Simulation summary

DFT (PBEsol) gives tetragonal Sn2Pd2Mg in P4/nmm (in the unit cell of EuPd2Sn2) (remark: doubtful) a density of states within about 0.2 eV of the Fermi level of 0.422 states/eV per atom.
DFT (r2SCAN) predicts that hexagonal SnIn2CdO6 in P-6m2 has a lattice constant a of 3.568 Å, a lattice constant c of 12.56 Å, a density of 6.673 g/cm³ and a mean distance to the nearest neighbour of 2.075 Å.